{"compound": "Ag2SbAsSe4", "space_group": "Imma", "method": "r²SCAN", "calculated band gap [eV]": 0.00}